First-principles data

LaPd5Ge2 (Immm) was studied in DFT-r2SCAN, where its interband imaginary permittivity ε″ at 0.5 eV equals 67, its interband imaginary permittivity ε″ at 0.75 eV equals 48, its interband imaginary permittivity ε″ at 1 eV equals 37, its interband imaginary permittivity ε″ at 1.25 eV equals 31, its interband imaginary permittivity ε″ at 1.5 eV equals 24 and its interband imaginary permittivity ε″ at 2 eV equals 19. CsEuMgTe3 (Cmcm, #63) was studied in r²SCAN+rVV10, where its abs(C_Q) for Eu equals 42.2 MHz, its highest-frequency Eu NQR line equals 11.4 MHz, its main component V_zz of the EFG tensor at Mg equals -0.76 ×10²¹ V/m², its EFG asymmetry parameter η at the Mg site equals 0.22, its abs(C_Q) for Mg equals 3.65 MHz and its highest-frequency Mg NQR line equals 1.08 MHz. LaYTe3 (Cmcm, #63) was studied in r²SCAN+rVV10, where its conduction-band effective mass equals 0.56 m0. Within r²SCAN+rVV10, calcium gluconate (C2, #5) is found to have a single-crystal elastic constant C44 of 7.2 GPa, a single-crystal elastic constant C55 of 7.2 GPa, a single-crystal elastic constant C66 of 21.4 GPa, a single-crystal elastic constant C15 of -4.4 GPa, a single-crystal elastic constant C25 of -1.2 GPa and a single-crystal elastic constant C35 of -4.7 GPa. Cs5NaAs2 (P63/mmc) was studied in r²SCAN+rVV10, where its main component V_zz of the EFG tensor at Na equals -3.87 ×10²¹ V/m², its EFG asymmetry parameter η at the Na site equals 0.00, its abs(C_Q) for Na equals 9.74 MHz, its highest-frequency Na NQR line equals 4.87 MHz, its main component V_zz of the EFG tensor at As equals 3.29 ×10²¹ V/m² and its EFG asymmetry parameter η at the As site equals 0.00. Within DFT-r2SCAN, ScMgCo (I4mm, #107) is found to have an unscreened free-electron (Drude) plasma energy of 3.63 eV, a smallest principal Drude plasma energy ħω_p of 3.39 eV, a lowest bulk plasmon energy of 12.66 eV, a percentage of solar radiation absorbed by an opaque slab of 46 %, a visible transmittance T_vis at a film thickness of 10 nm of 29 % and a width of the energy range where the principal components of Re ε differ in sign of 0.00 eV. Within DFT-r2SCAN, CaPd4Sb2 (P42/mnm) is found to have a main component V_zz of the EFG tensor at Ca of -0.91 ×10²¹ V/m², an EFG asymmetry parameter η at the Ca site of 0.12, an abs(C_Q) for Ca of 0.901 MHz, a highest-frequency Ca NQR line of 0.193 MHz, a main component V_zz of the EFG tensor at Pd of -2.66 ×10²¹ V/m² and an EFG asymmetry parameter η at the Pd site of 0.24. Within DFT-r2SCAN, TaVIr2 (P4/mmm, #123) is found to have an average QTAIM charge of Ta of 1.25 e, an average QTAIM charge of V of 1.26 e and an average QTAIM charge of Ir of -1.25 e. SrRh2Zn9 (I41/amd) was studied in DFT-r2SCAN, where its Sr 4d projected DOS at the Fermi level (states/eV per Sr atom) equals 0.64, its Rh 4d projected DOS at the Fermi level (states/eV per Rh atom) equals 0.54 and its Zn 3d projected DOS at the Fermi level (states/eV per Zn atom) equals 0.010. Within DFT-r2SCAN, TiNb2Mn3 (P4/mmm) is found to have a shear modulus of 87.6 GPa, an elastic modulus (E) of 229 GPa, a Poisson's ratio σ of 0.31, a mass per unit volume of 7.96 g/cm3, a bulk modulus −V(∂P/∂V) of 201 GPa and an elastic anisotropy index Aᵁ of 1.0. Within r²SCAN+rVV10, Ba3Pd2P2 (Immm) (remark: metallic, and in good metals electrons carry most of the heat) is found to have a B/G of 2.42, a longitudinal speed of sound of 3.55 km s⁻¹, a shear wave velocity of 1.83 km s⁻¹, an average acoustic velocity of 2.05 km s⁻¹, a characteristic Debye temperature Θ of 203 K and a κ_min of 0.44 W m⁻¹ K⁻¹. K2GaNpCl6 (R3, #146) was studied in r²SCAN+U, where its d_NN(Np–Cl) equals 2.74 angstrom, its d_NN(Ga–Cl) equals 2.94 angstrom and its d_NN(K–Cl) equals 3.11 angstrom.